DFT results

| Formula | Symmetry | Theory | Remark | Bulk modulus [GPa] |
|---|---|---|---|---|
| tetragonal Ti₂CoPd | #123 | MACE-MPA-0 (machine-learned potential) | - | 133 |
| orthorhombic ordered Ba₁.₅Sr₀.₅ZrS₂Te₂ | #38 | PET-OMat-S+D3(BJ) (machine-learned potential) | - | 48 |
| hexagonal BaCu₂In | #194 | DFT (LDA) | - | 54 |
| tetragonal Hf₅NbFe₄ | #123 | DFT (PBEsol) | - | 175 |
| Mg2Cd3SSe4 | R3m | DFT (PBEsol) | - | 51 |
| cubic Mo₄CrW₃Mn₄Al₄ | #215 | DFT (PBEsol) | not the ground state | 201 |
| LaIrPdGa2 | P4/nmm | PET-OMAD-S (machine-learned potential) | doubtful: it relaxed to a cell whose proportions differ from the given one's by over 8% | 115 |
| Pd4Ni2Pt3 | Fmm2 | PET-OMat-S (machine-learned potential) | - | 191 |